We ran r²SCAN on Ca12V7MoO32 (P1) and found that its bulk modulus is 92 GPa.